crystal	symmetry	functional	energy of mixing from Mg2Ge and Mg2Sn in the Fm-3m structure [meV/atom]
Mg4SnGe	P4/mmm	LDA	14.30